With rev-vdW-DF2, we obtain for Al(CH3CH(CH2)CH3)3 adsorbed on Al/Sc-terminated Al3Sc(111) precovered with 6.9 Cl per nm² (2.03 nm² cell) a net QTAIM charge on the adsorbate of 0.06 e, a change in work function due to adsorption of 0.25 eV and an upper end of the adsorbate's harmonic vibrational spectrum of 2999 cm-1.

Calculations on pyridine adsorbed on fluorinated bixbyite In2O3(111), with 10.1 F per nm² (coverage 0.56 × 10¹⁴ cm⁻², molecular state) with r2SCAN+rVV10 (remark: one of several forms of this termination) yield a net atoms-in-molecules (Bader) charge on the adsorbate of 0.18 e and a vacuum-level change caused by the adsorbate of -0.91 eV.

Calculations on N2H4 on the (10-15) surface of ruthenium precovered with 8.9 NH species per nm² (surface cell area 1.35 nm²) with rev-vdW-DF2 yield a net QTAIM charge on the adsorbate of 0.08 e, a change in work function due to adsorption of -0.28 eV and an upper end of the adsorbate's harmonic vibrational spectrum of 3356 cm-1.

Calculations on RuCl2(CO)3 adsorption on the Ru/Si-terminated CsCl-type RuSi(110) surface bearing 10.3 H per nm² (surface cell area 0.97 nm²) with rev-vdW-DF2 yield a net QTAIM charge on the adsorbate of -1.06 e, a change in work function due to adsorption of 0.02 eV and an upper end of the adsorbate's harmonic vibrational spectrum of 2044 cm-1.

With rev-vdW-DF2, we obtain for MoO2Cl2 on the Si-terminated (112) surface of tetragonal MoSi2 bearing 4.0 N(CH3)2 species per nm² (surface cell area 1.24 nm²) (remark: the surface itself rearranges; it may split as it lands) a net QTAIM charge on the adsorbate of -3.04 e, a change in work function due to adsorption of 0.55 eV and an upper end of the adsorbate's harmonic vibrational spectrum of 631 cm-1.

With rev-vdW-DF2, we obtain for AlCl3* on Al/Ni-terminated NiAl(110) bearing 2.4 pre-adsorbed 1-dimethylamino-2-propoxide (dmap) ligands per nm² (1.64 nm² cell, dmap: 1-dimethylamino-2-propoxide) (remark: the layer has a lower arrangement that the search missed) a net QTAIM charge on the adsorbate of -0.27 e, a change in work function due to adsorption of 0.16 eV and an upper end of the adsorbate's harmonic vibrational spectrum of 402 cm-1.

Calculations on HCOOH on the (321) surface of molybdenum precovered with 3.0 (CH3)3CN species per nm² (surface cell area 1.67 nm²) with rev-vdW-DF2 (remark: the layer rearranges into a lower form than its reference; the search may have missed a lower arrangement of the layer) yield a net QTAIM charge on the adsorbate of -1.07 e, a change in work function due to adsorption of -0.08 eV and an upper end of the adsorbate's harmonic vibrational spectrum of 3440 cm-1.

With rev-vdW-DF2, we obtain for adsorbed SiCl2CH3 on Co/Si-terminated CoSi2(110) a net QTAIM charge on the adsorbate of -0.11 e, a Δφ on adsorption at 1.21 nm² per adsorbate of -0.09 eV and an upper end of the adsorbate's harmonic vibrational spectrum of 3031 cm-1.

With rev-vdW-DF2, we obtain for AlH(CH3)2 adsorbed on aluminum-terminated RuAl(100) with a precoverage of 3.1 cyclopentadienyl per nm² (surface cell area 1.61 nm²) (remark: an adsorbed state may be short-lived) a net QTAIM charge on the adsorbate of -0.05 e, a change in work function due to adsorption of -0.02 eV and an upper end of the adsorbate's harmonic vibrational spectrum of 3014 cm-1.

With rev-vdW-DF2, we obtain for Al(CH2CHCH2)Cl on Al-terminated Ni2Al3(10-11) a net QTAIM charge on the adsorbate of -1.66 e, a Δφ on adsorption at 1.21 nm² per adsorbate of 0.30 eV and an upper end of the adsorbate's harmonic vibrational spectrum of 3013 cm-1.

With rev-vdW-DF2, we obtain for C2H2 on nitrogen-covered, Al-terminated θ-CuAl2(001) (N coverage 5.5 nm⁻²) (surface cell area 1.46 nm²) (remark: the surface itself rearranges; the layer rearranges into a higher form than its reference, and a lower one may exist; an adsorbed state may be short-lived) a net QTAIM charge on the adsorbate of -1.67 e, a change in work function due to adsorption of -0.45 eV and an upper end of the adsorbate's harmonic vibrational spectrum of 2942 cm-1.

With rev-vdW-DF2, we obtain for SiH3N(CH3)2 on Si-terminated Mo3Si(110) with 17.7 Mo atoms per nm² preadsorbed (surface cell area 1.35 nm²) (remark: it may split as it lands) a net QTAIM charge on the adsorbate of -0.75 e, a change in work function due to adsorption of -0.21 eV and an upper end of the adsorbate's harmonic vibrational spectrum of 3035 cm-1.